LuTaO4 in P1 by AM05 (remark: doubtful: it includes the strain energy of another functional's geometry) => relative energy vs. P2/c ordering 65.19 meV atom⁻¹
Hf2N2O in P-1 by SevenNet-l3i5+D3(BJ) (machine-learned potential) => relative energy vs. P2/c ordering -0.175 meV atom⁻¹